Simulation summary

Q: What does r²SCAN give for the (100) surface of MnFe2Ni3 (C2/m) (11.1 Å film)?
A: The work function is 4.11 eV.